zirconium tungsten carbide Zr2W2C3 (space group R3m, rhombohedral) by r2SCAN+rVV10 (remark: doubtful: it includes the strain energy of another functional's geometry) -> formation energy -0.54 eV/atom
ordered Nb0.8Ta0.2N (space group P-6m2, hexagonal), uniaxial [0001] strain of +1% by PET-OMAD-S (machine-learned potential) -> E_strain 2.209 meV per atom, applied uniaxial stress (σ > 0 for tension) 6.336 GPa
TaSiC2 (space group P3m1, trigonal) by PET-OMAD-S (machine-learned potential) -> VRH shear modulus G 89.04 GPa, VRH Young's modulus 234.0 GPa, C11 361.0 GPa, C12 119.0 GPa, C13 128.0 GPa, C33 423.4 GPa
SnGeSi2O8 (space group P1), -0.5% biaxial strain in the (001) plane by GGA-PBE -> computed smallest direct gap 3.087 eV
As2Te2O (space group R3m) by PBE+D3(BJ) -> theoretical density 6.597 g cm⁻³, average nearest-neighbor distance 2.610 Å, lattice parameter along the a axis 3.793 Å, c lattice constant 25.52 Å, mean distance d_avg of the 3 nearest atoms from the O site 2.471 Å
PtCu2Al intermetallic (space group R-3m, rhombohedral) by PW91 (remark: doubtful: it includes the strain energy of another functional's geometry) -> formation energy -0.45 eV/atom
Th2SbO2I (space group P4mm, tetragonal) by MACE-MPA-0 (machine-learned potential) -> C44 72.59 GPa, Poisson's ratio (Voigt–Reuss–Hill average) 0.284, longitudinal wave speed cL in a polycrystal 4.546 km/s, shear sound speed (polycrystalline) 2.496 km/s, Debye temperature derived from elastic moduli 297.2 K
K2TiCl4Br2 (space group Imm2, orthorhombic) by r²SCAN (remark: doubtful: it includes the strain energy of another functional's geometry) -> formation energy -1.96 eV/atom
ordered CoSi0.5Ge0.5 (space group Pmc2_1, orthorhombic), uniaxially strained by +1.6% along [100], zero transverse strain by GGA-PBEsol -> electronic density of states near the Fermi level (within about 0.2 eV) 0.714 states/eV per atom
lithium barium phosphide LiBaP (space group P-6m2, hexagonal) by GGA-PBEsol -> formation energy -0.89 eV/atom
sodium aluminum silicide NaAlSi (space group P4/nmm, tetragonal), biaxial ε∥ = +2.25%, (001) plane by GGA-PBEsol (remark: without LO-TO splitting) -> highest-frequency Γ mode without LO–TO splitting 381 1/cm
wurtzite carborundum, strained +0.75% in shear between [1-100] and [0001] by GW (G₀W₀@PBE) -> computed band gap 3.12 eV; vs lab value: unstrained SiC (2H, P63mc): band gap 3.2 eV
V3MoSe6Te2 (space group Pm, monoclinic) by PET-OMat-S (machine-learned potential) (remark: doubtful: it includes the strain energy of another functional's geometry) -> formation energy -0.59 eV/atom
NaSi2N3 (space group Cmc2_1, orthorhombic), uniaxial [010] strain of -1.6% by HSE -> computed smallest direct gap 5.874 eV
Cu7GeSi (space group P3m1, trigonal) by PET-OMat-S (machine-learned potential) (remark: without LO-TO splitting) -> highest-frequency Γ mode without LO–TO splitting 270 1/cm
Al2NP (space group R3m, rhombohedral) by PET-MAD-S 1.6 (machine-learned potential) -> V/N 14.9 Å3/atom